Simulation summary

[DD-r2SCANH] Cl1 I2 Li3 (Imm2): calculated E_g = 6.62 eV